* Au₂Si₉O₁₉ (Cmcm): DFT-HSE06 computed Eg 4.34 eV
* Hf12Re5Os4Ag5 (P4/m): DFT-r2SCAN ρ_calc 15.68 g/cm^3, decomposition energy ΔEd (compound minus competing phases) 11 meV atom⁻¹, cohesive energy 6.60 eV atom⁻¹, N(EF) 0.41 per eV per atom
* LiHgZn3InS6 (C2): DFT-r2SCAN net spin moment 0.00 μB per atom
* Bi₁₂RhTa₂ReO₂₈ (P1): DFT-HSE06 computed Eg (direct) 1.92 eV, computed energy gap including spin-orbit interaction 1.83 eV, ρ_calc 9.07 g/cm^3, decomposition energy ΔEd (compound minus competing phases) 43 meV atom⁻¹